Relaxed structures from a DFT study of Zn on Ga's site next to interstitial F in GaN (P63mc)

They can include metastable forms, forms that only their symmetry keeps from distorting, and reference structures, such as a clean host or a free molecule. Many lattices were held, and may come from another functional. Learned potentials proposed many of the starting structures, and made any amorphous part.

A supercell with the defect (1 F, 77 Ga, 78 N and 1 Zn atoms, charge -1, net moment 1 μB), relaxed in HSE06:
157
Lattice="11.1438 -2.7574 5.1846 -1.592 -8.2721 10.3692 6.3679 -5.5148 -10.3692" pbc="T T T"
N 7.96 -6.43 -8.42
Ga 6.368 -7.347 -7.783
N 6.368 -7.348 -5.84
N 9.556 -7.346 -5.835
N 12.741 -7.343 -5.837
N 4.778 -4.595 -5.82
Ga 6.36 -9.185 -5.208
Ga 4.783 -6.433 -5.184
Ga 7.954 -6.427 -5.208
Ga 11.154 -6.418 -5.214
N 6.352 -9.179 -3.272
N 7.946 -6.421 -3.271
N 11.175 -6.412 -3.28
N 9.554 -9.19 -3.248
N 12.742 -9.182 -3.239
N 15.919 -9.191 -3.23
N 4.788 -6.431 -3.233
N 3.179 -3.681 -3.226
N 6.367 -3.679 -3.222
Ga 7.925 -10.142 -2.666
Ga 9.564 -7.305 -2.662
Ga 4.79 -10.104 -2.58
Ga 11.16 -10.119 -2.61
Ga 14.327 -10.105 -2.586
Ga 6.382 -7.356 -2.592
Ga 15.918 -7.357 -2.59
Ga 12.734 -7.348 -2.597
Ga 4.775 -4.598 -2.588
Ga 7.955 -4.608 -2.569
N 7.851 -10.228 -0.785
N 9.604 -7.198 -0.781
N 11.221 -10.153 -0.667
N 6.352 -12.897 -0.642
N 4.772 -10.103 -0.632
N 14.346 -10.109 -0.635
N 3.19 -7.352 -0.635
N 6.369 -7.351 -0.648
N 12.75 -7.351 -0.642
N 4.774 -4.596 -0.636
N 7.951 -4.595 -0.623
N 11.162 -4.569 -0.633
N 3.183 -1.843 -0.637
Zn 9.545 -9.186 -0.42
Ga 4.783 -11.937 -0.005
Ga 7.951 -11.949 -0.034
Ga 11.148 -11.947 -0.01
Ga 14.33 -11.949 -0.002
Ga 3.191 -9.194 0.001
Ga 6.431 -9.201 0.018
Ga 12.739 -9.194 -0.009
Ga 8.003 -6.483 0.021
Ga 4.796 -6.441 -0.006
Ga 11.145 -6.426 -0.026
Ga 14.329 -6.435 0.003
Ga 3.186 -3.679 -0.003
Ga 6.372 -3.682 0.003
Ga 9.548 -3.685 -0.001
Ga 1.586 -0.927 -0.006
F 8.303 -8.471 0.919
N 7.956 -11.926 1.938
N 11.13 -6.444 1.947
N 9.547 -14.687 1.951
N 4.764 -11.955 1.954
N 11.162 -11.967 1.951
N 14.334 -11.95 1.955
N 3.157 -9.192 1.956
N 6.286 -9.219 2.009
N 12.766 -9.195 1.953
N 1.597 -6.428 1.965
N 4.777 -6.431 1.952
N 7.947 -6.349 2.011
N 3.184 -3.672 1.951
N 6.354 -3.651 1.957
N 9.556 -3.663 1.958
N 9.623 -9.233 2.492
Ga 6.367 -12.858 2.579
Ga 12.752 -12.883 2.591
Ga 9.544 -12.843 2.581
Ga 11.255 -10.172 2.637
Ga 4.731 -10.123 2.615
Ga 7.897 -10.112 2.645
Ga 14.356 -10.112 2.594
Ga 3.191 -7.356 2.587
Ga 6.374 -7.355 2.591
Ga 12.724 -7.357 2.591
Ga 9.524 -7.299 2.646
Ga 1.596 -4.59 2.594
Ga 4.778 -4.594 2.586
Ga 11.138 -4.6 2.586
Ga 7.949 -4.548 2.612
Ga 3.185 -1.832 2.583
Ga 6.364 -1.821 2.582
N 14.332 -15.621 4.546
N 6.365 -12.862 4.534
N 12.736 -12.87 4.546
N 9.547 -12.849 4.535
N 3.191 -7.359 4.536
N 12.731 -7.353 4.549
N 1.595 -4.592 4.541
N 4.779 -4.593 4.54
N 11.138 -4.602 4.545
N 1.59 -10.11 4.552
N 4.756 -10.117 4.571
N 7.926 -10.122 4.608
N 11.174 -10.124 4.596
N 6.367 -7.352 4.556
N 9.543 -7.321 4.609
N 7.956 -4.572 4.566
Ga 12.742 -14.705 5.184
Ga 4.776 -11.952 5.195
Ga 7.95 -11.956 5.205
Ga 11.146 -11.962 5.2
Ga 3.176 -9.191 5.195
Ga 6.346 -9.187 5.205
Ga 9.545 -9.19 5.173
Ga 12.756 -9.186 5.202
Ga 1.595 -6.442 5.155
Ga 4.776 -6.434 5.177
Ga 7.945 -6.414 5.201
Ga 11.145 -6.429 5.201
Ga 3.188 -3.672 5.175
Ga 6.365 -3.661 5.182
Ga 9.554 -3.669 5.187
N 12.739 -14.706 7.139
N 11.138 -11.95 7.146
N 3.18 -9.197 7.146
N 9.548 -9.192 7.136
N 1.592 -6.471 7.089
N 4.774 -6.443 7.127
N 7.954 -11.959 7.155
N 6.359 -9.191 7.157
N 7.949 -6.427 7.153
N 11.147 -6.43 7.15
Ga 9.55 -12.87 7.788
Ga 12.723 -12.869 7.783
Ga 1.587 -10.114 7.778
Ga 4.771 -10.115 7.786
Ga 7.958 -10.114 7.777
Ga 11.14 -10.108 7.768
Ga 0.002 -7.357 7.775
Ga 3.18 -7.354 7.771
Ga 6.362 -7.353 7.788
Ga 9.545 -7.354 7.768
N 4.773 -10.113 9.738
N 7.964 -10.114 9.732
N 11.143 -10.105 9.718
N 3.189 -7.362 9.725
N 6.376 -7.366 9.737
N 9.549 -7.355 9.719
Ga 11.147 -11.937 10.371
Ga 3.184 -9.19 10.365
Ga 6.373 -9.199 10.365
Ga 9.554 -9.189 10.365
N 11.141 -11.955 12.324
N 6.377 -9.197 12.32
N 9.56 -9.184 12.32
Ga 7.973 -10.105 12.961
